Computed values

formula & space group & case & theory & E$_{form}$ [eV] \\
\hline
SnPt$_2$S$_6$ & P$\bar{3}$m1 & neutral S-on-Sn antisite (S$_{Sn}$), 36-atom cell, μ$_i$ = μ$_i$(pure element) & PBE+D3(BJ) & 2.62 \\
Al$_2$InGaO$_6$ & R3 & neutral In-on-Al antisite (In$_{Al}$) (site 1 of 2), 40-atom cell, μ$_i$ = μ$_i$(pure element) & MACE-MPA-0 (machine-learned potential) & 4.62 \\